{"formula": "aqueous oxidation of the Si-H bond of Si(OSiH3)2(SiH3)-H (a cluster model of silicon's native oxide) by peracetic acid", "case": "extra explicit H2O: 3, etchant: 1 mol/L, reaction type: multistep oxidation", "xc": "PBE0-D3(BJ)/SMD//B3LYP-D4", "remark": "this method missed its lab check; the change with temperature is unreliable", "log10 k (Eyring, per bond, k in s⁻¹, 80 °C, 1 M etchant)": -1.7}
{"formula": "aqueous Si(OH)F2-OSiH3 + F⁻ reaction (Si–O cleavage, SiO2 cluster model)", "case": "1 M etchant, 2 more waters treated explicitly, associative channel", "xc": "DLPNO-CCSD(T)/CBS//B3LYP-D4 plus ωB97M-V/SMD solvation", "remark": "this method missed its lab check; the change with temperature is unreliable", "log10 k (Eyring, per bond, k in s⁻¹, 80 °C, 1 M etchant)": -0.3}
{"formula": "aqueous Ge(OH)3-F + OH⁻ reaction (Ge-F bond broken)", "case": "1 M etchant, 3 more waters treated explicitly, associative channel", "xc": "ωB97M-V/C-PCM//B3LYP-D4", "remark": "this method missed its lab check; the change with temperature is unreliable", "log10 k (Eyring, per bond, k in s⁻¹, 80 °C, 1 M etchant)": 9.5}
{"formula": "reaction of aqueous HF with Si(GeH3)F2-H (a cluster model of SiGe) that breaks the Si-H bond", "case": "1 M etchant, 3 more waters treated explicitly, associative channel", "xc": "DLPNO-CCSD(T)/CBS//B3LYP-D4 plus ωB97M-V/SMD solvation", "remark": "this method missed its lab check; the change with temperature is unreliable", "log10 k (Eyring, per bond, k in s⁻¹, 80 °C, 1 M etchant)": 2.3}
{"formula": "the aqueous cleavage of the Ga-N bond of GaCl2(H2O)-NH2 (a cluster model of GaN) by HCl", "case": "3 further explicit waters, etchant at 1 mol/L, its parts already together, a path on which the metal first binds the new group", "xc": "LC-ωPBE-D3(BJ)/SMD//B3LYP-D4", "remark": "this method missed its lab check; the change with temperature is unreliable; the metal has fewer neighbors than in many solids, so may react far more easily than its film; the metal may hold too few waters; ωB97M-V's barriers on metals are below measured ones", "log10 of the reaction rate per bond in 1/s from the Eyring equation at 80 °C with the preassociated etchant complex at 1 M": 4.8}
{"formula": "reaction of the H2PO4⁻ anion with Si(OSiH3)F2–OSiH3 (model compound for SiO2) that cleaves the Si–O linkage in water", "case": "1 M etchant, 3 more waters treated explicitly, associative channel", "xc": "PBE0-D3(BJ)/SMD//B3LYP-D4", "remark": "this method missed its lab check; the change with temperature is unreliable", "log10 k (Eyring, per bond, k in s⁻¹, 80 °C, 1 M etchant)": 4.2, "log10 k (Eyring, per bond, k in s⁻¹, 160 °C, 1 M etchant)": 3.8}
{"formula": "Ge–O bond cleavage in Ge(OH)3-OSiH3 (a cluster model of SiGe oxide) by H2SO4 in aqueous solution", "case": "microsolvated by 3 additional H2O, c(preassociated etchant) = 1 mol/L, associative path", "xc": "r2SCAN-D4/SMD//B3LYP-D4", "remark": "this method missed its lab check; the change with temperature is unreliable", "log10 of the reaction rate per bond in 1/s from the Eyring equation at 80 °C with the preassociated etchant complex at 1 M": 5.5, "log10 of the reaction rate per bond in 1/s from the Eyring equation at 160 °C with the preassociated etchant complex at 1 M": 5.1}
{"formula": "the aqueous cleavage of the Si-O bond of Si(OPO(OH)2)(OSiH3)2-OSiH3 (a cluster model of SiO2) by H3PO4", "case": "3 further explicit waters, etchant at 1 mol/L, associative path", "xc": "PBE0-D3(BJ)/SMD//B3LYP-D4", "remark": "this method missed its lab check; the change with temperature is unreliable", "log10 k (Eyring, per bond, k in s⁻¹, 80 °C, 1 M etchant)": 5.5, "log10 k (Eyring, per bond, k in s⁻¹, 160 °C, 1 M etchant)": 5.3}
{"formula": "the aqueous cleavage of the Si-O bond of Si(OH)F2-OSiH3 (a cluster model of SiO2) by HF with HCl", "case": "3 further explicit waters, etchant at 1 mol/L, its parts already together, associative path", "xc": "LC-ωPBE-D3(BJ)/SMD//B3LYP-D4", "remark": "this method missed its lab check; the change with temperature is unreliable", "log10 of the reaction rate per bond in 1/s from the Eyring equation at 80 °C with the preassociated etchant complex at 1 M": 3.5}
{"formula": "aqueous cleavage of the Si-O bond of Si(CH2NH2)(OH)2-OSiH3 (a cluster model of a low-k film or a silane's monolayer) by HF", "case": "1 M etchant, 3 more waters treated explicitly, associative channel", "xc": "r2SCAN-D4/SMD//B3LYP-D4", "remark": "this method missed its lab check; the change with temperature is unreliable", "log10 k (Eyring, per bond, k in s⁻¹, 80 °C, 1 M etchant)": 5.5}
{"formula": "Si–O bond cleavage in SiF3-OAs(OH)2 (a cluster model of As-doped oxide) by aqueous HF", "case": "1 M etchant, 3 more waters treated explicitly, associative channel", "xc": "PBE0-D3(BJ)/SMD//B3LYP-D4", "remark": "this method missed its lab check; the change with temperature is unreliable", "log10 k (Eyring, per bond, k in s⁻¹, 80 °C, 1 M etchant)": 5.0}
{"formula": "reaction in which HF, acting with the H3O⁺ cation, splits the Zr–O bond of Zr(OH)3–OSi(OH)3 (a cluster model of zirconium silicate) in water", "case": "route starting with metal binding of the new group, in 1 M pre-associated etchant with 3 extra explicit solvent waters", "xc": "r2SCAN-D4/SMD//B3LYP-D4", "remark": "this method missed its lab check; the change with temperature is unreliable; the metal has fewer neighbors than in many solids, so may react far more easily than its film; the metal may hold too few waters; ωB97M-V's barriers on metals are below measured ones; forms with a further bridge, which can be much lower, were left out", "log10 of the reaction rate per bond in 1/s from the Eyring equation at 80 °C with the preassociated etchant complex at 1 M": 3.9}
{"formula": "aqueous cleavage of the Si-O bond of Si(CH=CH2)(OH)2-OSiH3 (a cluster model of a low-k film or a silane's monolayer) by HF with H3O⁺", "case": "microsolvated by 3 additional H2O, c(preassociated etchant) = 1 mol/L, associative path", "xc": "ωB97M-V/C-PCM//B3LYP-D4", "remark": "this method missed its lab check; the change with temperature is unreliable", "log10 of the reaction rate per bond in 1/s from the Eyring equation at 80 °C with the preassociated etchant complex at 1 M": -0.4}
{"formula": "the aqueous cleavage of the Si-O bond of Si(OSiH3)(OH)2-OSiH3 (a cluster model of SiO2) by HF with H3O⁺", "case": "3 further explicit waters, etchant at 1 mol/L, its parts already together, associative path", "xc": "PBE0-D3(BJ)/SMD//B3LYP-D4", "remark": "this method missed its lab check; the change with temperature is unreliable", "log10 of the reaction rate per bond in 1/s from the Eyring equation at 80 °C with the preassociated etchant complex at 1 M": 0.3}
{"formula": "aqueous cleavage of the Si-B bond of Si(OH)3-BH3⁻ (a cluster model of boron-doped silicon) by HF", "case": "3 more waters included explicitly, 1 mol dm⁻³ etchant, proceeds directly with no adduct", "xc": "r2SCAN-D4/SMD//B3LYP-D4", "remark": "this method missed its lab check; the change with temperature is unreliable", "log10 k (Eyring, per bond, k in s⁻¹, 80 °C, 1 M etchant)": 2.7}
{"formula": "aqueous Ti-O scission with HCl as the etching species (Ti(OH)2F-OTi(OH)3 cluster for TiO2)", "case": "route starting with metal binding of the new group, in 1 M pre-associated etchant with 3 extra explicit solvent waters", "xc": "LC-ωPBE-D3(BJ)/SMD//B3LYP-D4", "remark": "this method missed its lab check; the change with temperature is unreliable; the metal has fewer neighbors than in many solids, so may react far more easily than its film; the metal may hold too few waters; ωB97M-V's barriers on metals are below measured ones; forms with a further bridge, which can be much lower, were left out", "log10 of the reaction rate per bond in 1/s from the Eyring equation at 80 °C with the preassociated etchant complex at 1 M": 8.5}
{"formula": "Si-O hydrolysis of Si(OH)3-OHf(OH)3 (Hf silicate cluster) aided by H3PO4(aq)", "case": "1 M etchant, 3 more waters treated explicitly, associative channel", "xc": "ωB97M-V/C-PCM//B3LYP-D4", "remark": "this method missed its lab check; the change with temperature is unreliable; the metal has fewer neighbors than in many solids, so may react far more easily than its film; the metal may hold too few waters; forms with a further bridge, which can be much lower, were left out", "log10 k (Eyring, per bond, k in s⁻¹, 80 °C, 1 M etchant)": -1.0, "log10 k (Eyring, per bond, k in s⁻¹, 160 °C, 1 M etchant)": 1.3}
{"formula": "attack of aqueous HF on SiH2(SiH3)–H (molecular model of Si) with Si–H bond rupture", "case": "3 more waters included explicitly, 1 mol dm⁻³ etchant, proceeds directly with no adduct", "xc": "r2SCAN-D4/SMD//B3LYP-D4", "remark": "this method missed its lab check; the change with temperature is unreliable", "log10 k (Eyring, per bond, k in s⁻¹, 80 °C, 1 M etchant)": 0.3}
{"formula": "the aqueous cleavage of the Si-N bond of Si(OH)3-NHSiH3 (a cluster model of silicon nitride) by NH2O⁻", "case": "3 further explicit waters, etchant at 1 mol/L, associative path", "xc": "r2SCAN-D4/SMD//B3LYP-D4", "remark": "this method missed its lab check; the change with temperature is unreliable; ωB97M-V's Si-N barriers are far below those from measured etch rates", "log10 k (Eyring, per bond, k in s⁻¹, 80 °C, 1 M etchant)": 5.2}
{"formula": "reaction of Si(NH2)2(OH)-NH2 (SiN cluster model) with liquid water to break the Si-N bond", "case": "+3 explicit H2O, pure H2O, associative", "xc": "LC-ωPBE-D3(BJ)/SMD//B3LYP-D4", "remark": "this method missed its lab check; the change with temperature is unreliable; ωB97M-V's Si-N barriers are far below those from measured etch rates", "base-10 logarithm of the per-bond Eyring rate (s⁻¹) in neat water at 80 °C": 3.8, "base-10 logarithm of the per-bond Eyring rate (s⁻¹) in neat water at 160 °C": 3.8}
{"formula": "reaction of the HF2⁻ anion with Si(OH)F2–OSiH3 (model compound for SiO2) that cleaves the Si–O linkage in water", "case": "1 M etchant, 2 more waters treated explicitly, associative channel", "xc": "DLPNO-CCSD(T)/CBS//B3LYP-D4 plus ωB97M-V/SMD solvation", "remark": "this method missed its lab check; the change with temperature is unreliable", "log10 k (Eyring, per bond, k in s⁻¹, 80 °C, 1 M etchant)": 5.2}
{"formula": "reaction of the HF2⁻ anion with Zr(OH)3–OZr(OH)3 (model compound for ZrO2) that cleaves the Zr–O linkage in water", "case": "with 3 extra explicit water molecules and 1 M etchant, route where the new group first attaches to the metal", "xc": "PBE0-D3(BJ)/SMD//B3LYP-D4", "remark": "this method missed its lab check; the change with temperature is unreliable; the metal has fewer neighbors than in many solids, so may react far more easily than its film; the metal may hold too few waters; ωB97M-V's barriers on metals are below measured ones; forms with a further bridge, which can be much lower, were left out", "log10 k (Eyring, per bond, k in s⁻¹, 80 °C, 1 M etchant)": 6.1}
{"formula": "aqueous oxidation of the Si-Si bond of SiH3-SiH3 (a cluster model of silicon) by H2O2 with F⁻", "case": "1 mol dm⁻³ preassociated etchant, 3 further water molecules treated explicitly, oxidation in more than one elementary step", "xc": "r2SCAN-D4/SMD//B3LYP-D4", "remark": "this method missed its lab check; the change with temperature is unreliable", "log10 of the reaction rate per bond in 1/s from the Eyring equation at 80 °C with the preassociated etchant complex at 1 M": 2.5}
{"formula": "the aqueous cleavage of the Si-O bond of Si(CH3)3-OSiH3 (a cluster model of a low-k organosilicate) by water (helped by NH3)", "case": "3 further explicit waters, etchant at 1 mol/L, direct path with no adduct", "xc": "ωB97M-V/C-PCM//B3LYP-D4", "remark": "this method missed its lab check; the change with temperature is unreliable", "log10 k (Eyring, per bond, k in s⁻¹, 80 °C, 1 M etchant)": -3.9}
{"formula": "the aqueous cleavage of the Si-C bond of Si(OH)3-CH2SiH3 (a cluster model of SiC or SiCO) by HF", "case": "3 further explicit waters, etchant at 1 mol/L, dissociative path", "xc": "LC-ωPBE-D3(BJ)/SMD//B3LYP-D4", "remark": "this method missed its lab check; the change with temperature is unreliable", "log10 k (Eyring, per bond, k in s⁻¹, 80 °C, 1 M etchant)": -12.0}
{"formula": "the aqueous cleavage of the Ge-Si bond of GeH2(SiH3)-SiH3 (a cluster model of SiGe) by NH2O⁻", "case": "3 further explicit waters, etchant at 1 mol/L, direct path with no adduct", "xc": "r2SCAN-D4/SMD//B3LYP-D4", "remark": "this method missed its lab check; the change with temperature is unreliable; ωB97M-V's barriers for Ge and SiGe are far above those from measured etch rates", "log10 k (Eyring, per bond, k in s⁻¹, 80 °C, 1 M etchant)": -6.7}
{"formula": "aqueous Si-C bond breaking with water as the reactant (Si(CH2SiH3)F2-CH2SiH3 cluster for SiC or SiCO)", "case": "model with 3 extra explicit waters, reacting directly in pure water without forming an adduct", "xc": "PBE0-D3(BJ)/SMD//B3LYP-D4", "remark": "this method missed its lab check; the change with temperature is unreliable", "base-10 logarithm of the per-bond Eyring rate (s⁻¹) in neat water at 80 °C": -13.0, "base-10 logarithm of the per-bond Eyring rate (s⁻¹) in neat water at 160 °C": -9.8}
{"formula": "aqueous cleavage of the Si-N bond of Si(OSi(OH)3)(OH)2-NHSiH3 (a cluster model of nitride with silica on it) by acid hydrolysis with H3O⁺", "case": "1 M etchant, 3 more waters treated explicitly, associative channel", "xc": "LC-ωPBE-D3(BJ)/SMD//B3LYP-D4", "remark": "this method missed its lab check; the change with temperature is unreliable; ωB97M-V's Si-N barriers are far below those from measured etch rates", "log10 k (Eyring, per bond, k in s⁻¹, 80 °C, 1 M etchant)": 4.1, "log10 k (Eyring, per bond, k in s⁻¹, 160 °C, 1 M etchant)": 3.4}
{"formula": "aqueous-phase Si–N bond breaking by NH3 in silicon nitride modeled by the SiF3-NHSiH3 cluster", "case": "1 M etchant, 3 more waters treated explicitly, associative channel", "xc": "PBE0-D3(BJ)/SMD//B3LYP-D4", "remark": "this method missed its lab check; the change with temperature is unreliable; ωB97M-V's Si-N barriers are far below those from measured etch rates", "log10 k (Eyring, per bond, k in s⁻¹, 80 °C, 1 M etchant)": 4.8}
{"formula": "the aqueous cleavage of the Si-O bond of SiH(OSiH3)2-OSiH3 (a cluster model of hydrogen silsesquioxane) by H3PO4", "case": "3 further explicit waters, etchant at 1 mol/L, associative path", "xc": "r2SCAN-D4/SMD//B3LYP-D4", "remark": "this method missed its lab check; the change with temperature is unreliable", "log10 k (Eyring, per bond, k in s⁻¹, 80 °C, 1 M etchant)": 0.6, "log10 k (Eyring, per bond, k in s⁻¹, 160 °C, 1 M etchant)": 0.7}
{"formula": "aqueous Si-O bond rupture in the Si(NH2)(OH)2-OSiH3 cluster model of Si oxynitride with F⁻ as the etching species", "case": "1 M etchant, 3 more waters treated explicitly, associative channel", "xc": "PBE0-D3(BJ)/SMD//B3LYP-D4", "remark": "this method missed its lab check; the change with temperature is unreliable", "log10 k (Eyring, per bond, k in s⁻¹, 80 °C, 1 M etchant)": 2.1}
{"formula": "aqueous cleavage of the Ge-Ge bond of Ge(OH)2-Ge on an edge of a ten-atom cage cut from germanium and capped with H, as on a (100) face (a cluster model of germanium) by HF", "case": "1 M etchant, 3 more waters treated explicitly, associative channel", "xc": "LC-ωPBE-D3(BJ)/SMD//B3LYP-D4", "remark": "this method missed its lab check; the change with temperature is unreliable; ωB97M-V's barriers for Ge and SiGe are far above those from measured etch rates", "log10 k (Eyring, per bond, k in s⁻¹, 80 °C, 1 M etchant)": -10.6}